Calculated properties

PW91 predicts that PdTiSi2(100) [Pmn2_1, orthorhombic] (5.9 Å thick film) has a calculated energy band gap of 0.00 eV.